Within HISS, Rb2HgF6 (Fm-3m) is found to have a volume of 18.8 Å³ per atom.